bixbyite In2O3 (Ia-3)
functional: r²SCAN
ΔH_f: -1.85 eV/atom
measured: formation enthalpy = -926 kJ/mol (bixbyite)

AuSrSi (P213)
functional: r²SCAN
theoretical electronic band gap: 0.00 eV

Al8Ni4Sc (I4/mmm)
functional: r²SCAN
magnetic moment: 0.00 μ_B/atom

Cu3Br2Cl (Imm2), (010) surface
functional: the study of adsorption in HSE06 (starting from r²SCAN+rVV10's structures)
HSE06 adsorption energy of CO: -0.69 eV

Cs2PdCl4 (P4/mmm)
functional: HSE06
theoretical min. direct gap: 3.36 eV

slab of platinum on cobalt on iridium (111) subjected to −2 percent strain at 200 °C
functional: RPBE harmonic vibrations
atop CO C-O stretch: 2055 1/cm

GaP (dopant: Be, doping level: 2×10¹³/cm³, strain: +0.55%)
functional: effective-mass theory with HSE06 parameters and dopant level, in ionisation statistics
carrier freezeout temperature (T_fo): 54.5 K

Ge grown at 600 °C and doped with Ga to 10^19.9 cm⁻³
functional: VASP (PBEsol with hybrid band edges)
base-10 logarithm of the hole concentration per cm³: 19.90

AlZnSbI (P-3m1)
functional: HSE06
theoretical electronic band gap: 1.20 eV

Si: silicon with 1 H added and 2 Si removed, in charge state −1, structure af26fe
functional: our DFT code (PBEsol)
E − E_start: 0.00 eV

Al8Cu2Ni2Zr (Fmmm)
functional: r²SCAN
magnetic moment: 0.00 μ_B/atom

CsSbSe2 (P21/c)
functional: r²SCAN+rVV10
ΔH_f: -0.85 eV/atom